Computed values

monoclinic Y5BiSe4 in No. 12 | r2SCAN+rVV10 | electrons per atom (filled shells, Y 4d) 2.2 | electrons per atom (filled shells, Bi 6s) 1.5 | band centre from the Fermi level (filled shells, Bi 6s) -11.66 eV | electrons per atom (filled shells, Bi 6p) 3.9 | band centre from the Fermi level (filled shells, Bi 6p) -2.95 eV | electrons per atom (filled shells, Se 4p) 4.6
orthorhombic C6H12Cl2GeSe2 in No. 36 | r2SCAN+rVV10 | electrons per atom (filled shells, Se 4p) 3.9 | band centre from the valence band top (filled shells, Se 4p) -3.59 eV | electrons per atom (filled shells, Cl 3p) 5.5 | band centre from the valence band top (filled shells, Cl 3p) -3.44 eV
BaCuMnSe3 in Cmcm | r²SCAN | electrons per atom (filled shells, Se 4p) 5.1 | band centre from the Fermi level (filled shells, Se 4p) -2.80 eV
ZrV2B2 in I4/mmm | r²SCAN | electrons per atom (filled shells, Zr 4d) 2.9 | band centre from the Fermi level (filled shells, Zr 4d) -2.54 eV | electrons per atom (filled shells, V 3d) 3.9 | band centre from the Fermi level (filled shells, V 3d) -1.61 eV | electrons per atom (filled shells, B 2p) 2.6 | band centre from the Fermi level (filled shells, B 2p) -3.04 eV
tetragonal NbPd6Au2 in No. 136 | r²SCAN | electrons per atom (filled shells, Nb 4d) 3.9 | band centre from the Fermi level (filled shells, Nb 4d) -3.47 eV | electrons per atom (filled shells, Pd 4d) 9.3 | band centre from the Fermi level (filled shells, Pd 4d) -2.76 eV | electrons per atom (filled shells, Au 5d) 9.6 | band centre from the Fermi level (filled shells, Au 5d) -4.77 eV
tetragonal Zr4CuGe in No. 124 | r²SCAN | electrons per atom (filled shells, Zr 4d) 3.1 | band centre from the Fermi level (filled shells, Zr 4d) -1.37 eV | electrons per atom (filled shells, Cu 3d) 9.6 | band centre from the Fermi level (filled shells, Cu 3d) -3.48 eV | electrons per atom (filled shells, Ge 4s) 1.3 | band centre from the Fermi level (filled shells, Ge 4s) -8.84 eV
YCoPdGe2 in I-4m2 | r²SCAN | electrons per atom (filled shells, Y 4d) 2.1 | band centre from the Fermi level (filled shells, Y 4d) -2.58 eV | electrons per atom (filled shells, Co 3d) 7.8 | band centre from the Fermi level (filled shells, Co 3d) -2.21 eV | electrons per atom (filled shells, Pd 4d) 9.2 | band centre from the Fermi level (filled shells, Pd 4d) -3.99 eV
monoclinic NiRuGe in No. 8 | r²SCAN | electrons per atom (filled shells, Ni 3d) 8.9 | band centre from the Fermi level (filled shells, Ni 3d) -1.99 eV | electrons per atom (filled shells, Ru 4d) 7.5 | band centre from the Fermi level (filled shells, Ru 4d) -2.70 eV | electrons per atom (filled shells, Ge 4s) 1.3 | band centre from the Fermi level (filled shells, Ge 4s) -9.85 eV
tetragonal SrMg6Ag2 in No. 123 | r²SCAN | electrons per atom (filled shells, Ag 4d) 9.9 | band centre from the Fermi level (filled shells, Ag 4d) -5.13 eV
tetragonal RbI2 in No. 139 | r2SCAN+rVV10 | electrons per atom (filled shells, Rb 4p) 6.0 | band centre from the valence band top (filled shells, Rb 4p) -10.14 eV | electrons per atom (filled shells, I 5p) 5.4 | band centre from the valence band top (filled shells, I 5p) -1.42 eV
orthorhombic La3Ge7 in No. 65 | r²SCAN | electrons per atom (filled shells, Ge 4p) 2.5 | band centre from the Fermi level (filled shells, Ge 4p) -2.41 eV
tetragonal Ca2Sc4Bi3O2 in No. 139 | r²SCAN | electrons per atom (filled shells, O 2p) 5.1 | band centre from the Fermi level (filled shells, O 2p) -5.94 eV
tetragonal CsTl2CuCl5 in No. 97 | r2SCAN+U+rVV10 | electrons per atom (filled shells, Cs 5p) 6.0 | band centre from the valence band top (filled shells, Cs 5p) -6.56 eV | electrons per atom (filled shells, Tl 6s) 1.9 | band centre from the valence band top (filled shells, Tl 6s) -3.07 eV | electrons per atom (filled shells, Tl 6p) 0.8 | electrons per atom (filled shells, Cu 3d) 9.3
orthorhombic ScRuCuAl in No. 47 | r²SCAN | electrons per atom (filled shells, Sc 3d) 1.9 | band centre from the Fermi level (filled shells, Sc 3d) -2.58 eV | electrons per atom (filled shells, Ru 4d) 7.6 | band centre from the Fermi level (filled shells, Ru 4d) -2.34 eV | electrons per atom (filled shells, Cu 3d) 9.7 | band centre from the Fermi level (filled shells, Cu 3d) -3.70 eV
monoclinic Cs2UBr4F2 in No. 12 | r2SCAN+U | electrons per atom (filled shells, Cs 5p) 6.0 | band centre from the valence band top (filled shells, Cs 5p) -7.56 eV | electrons per atom (filled shells, U 6d) 1.5 | band centre from the valence band top (filled shells, U 6d) -3.63 eV | electrons per atom (filled shells, U 5f) 2.7 | band centre from the valence band top (filled shells, U 5f) -1.02 eV
tetragonal KNaSmTaO5 in No. 129 | r²SCAN | electrons per atom (filled shells, K 3p) 6.0 | band centre from the valence band top (filled shells, K 3p) -12.70 eV | electrons per atom (filled shells, Sm 5d) 1.2 | band centre from the valence band top (filled shells, Sm 5d) -2.68 eV | electrons per atom (filled shells, Ta 5d) 2.5 | band centre from the valence band top (filled shells, Ta 5d) -3.36 eV
hexagonal Ba2Ag2AsP in No. 187 | r2SCAN+rVV10 | electrons per atom (filled shells, As 4p) 4.7 | band centre from the valence band top (filled shells, As 4p) -2.40 eV | electrons per atom (filled shells, P 3p) 4.6 | band centre from the valence band top (filled shells, P 3p) -2.44 eV
monoclinic KCr(CO3)(PO4) in No. 4 | r2SCAN+U | electrons per atom (filled shells, P 3p) 1.0 | band centre from the valence band top (filled shells, P 3p) -5.68 eV | electrons per atom (filled shells, O 2p) 4.9 | band centre from the valence band top (filled shells, O 2p) -3.25 eV
LiTlOs2O8 in C2/m | r²SCAN | electrons per atom (filled shells, Tl 6s) 1.9 | band centre from the Fermi level (filled shells, Tl 6s) -4.26 eV | electrons per atom (filled shells, Tl 6p) 0.4 | band centre from the Fermi level (filled shells, Tl 6p) -5.66 eV | electrons per atom (filled shells, Os 5d) 4.8 | band centre from the Fermi level (filled shells, Os 5d) -7.38 eV
rhombohedral Sr7Sn(BO3)6 in No. 148 | r²SCAN | electrons per atom (filled shells, O 2p) 5.1 | band centre from the valence band top (filled shells, O 2p) -2.30 eV
orthorhombic SbBrF8 in No. 54 | r2SCAN+rVV10 | electrons per atom (filled shells, F 2p) 5.5 | band centre from the valence band top (filled shells, F 2p) -3.03 eV
Zr3Ti3SiAs2 in P-62m | r²SCAN | electrons per atom (filled shells, As 4s) 1.5 | band centre from the Fermi level (filled shells, As 4s) -12.14 eV | electrons per atom (filled shells, As 4p) 3.8 | band centre from the Fermi level (filled shells, As 4p) -4.27 eV
tetragonal YTiPd6 in No. 123 | r²SCAN | electrons per atom (filled shells, Y 4d) 2.0 | band centre from the Fermi level (filled shells, Y 4d) -2.82 eV | electrons per atom (filled shells, Ti 3d) 2.6 | band centre from the Fermi level (filled shells, Ti 3d) -2.50 eV | electrons per atom (filled shells, Pd 4d) 9.3 | band centre from the Fermi level (filled shells, Pd 4d) -2.90 eV
triclinic ErWO4Br in No. 2 | r²SCAN | electrons per atom (filled shells, Br 4p) 5.5 | band centre from the valence band top (filled shells, Br 4p) -1.30 eV